Simulation summary

CaO₂ (calcium peroxide) (C2/c, #15)
functional: PBEsol
B_0: 98 GPa

LiInTe2 (P-3m1)
functional: GAM
B_0: 24 GPa

YWN₃ (Pm, #6)
functional: PBEsol
B_0: 138 GPa

Ge₃S₂Se₄ (P3̄m1, #164)
functional: LDA
B_0: 42 GPa

MgZnGeSe₄ (I4̄, #82)
functional: SevenNet-l3i5 (machine-learned potential)
B_0: 34 GPa

Cs₅F₄Cl (C2/m, #12)
functional: PBEsol
B_0: 19 GPa

InAl3Sb2As2 (R3m)
functional: vdW-DF2
B_0: 42 GPa

Na₂TeBr₄I₂ (C2/m, #12)
functional: PBEsol
B_0: 13 GPa

Ca₄Sc₆O₁₃ (I4̄3m, #217)
functional: rigid-ion Morse (force field)
B_0: 71 GPa

ZrNiAuAl (P3̄m1, #164)
functional: EAM (force field)
B_0: 109 GPa

Ta₂NbGa₂ (P4/mbm, #127)
functional: r²SCAN
B_0: 193 GPa

ordered Ta₀.₅Nb₀.₅Mo₃ (P4/mmm, #123)
functional: PBEsol
B_0: 260 GPa

Co₂Al₂Ge (P3̄m1, #164)
functional: PBEsol
B_0: 163 GPa

NaTlFe₂Te₄ (C2, #5)
functional: PET-OMat-S (machine-learned potential)
remark: doubtful: it relaxed to a cell whose proportions differ from the given one's by over 8%
B_0: 12 GPa

MnHfCl₆ (R3̄, #148)
functional: PBEsol
B_0: 22 GPa

MgZrAuAg (F-43m)
functional: PBEsol
B_0: 118 GPa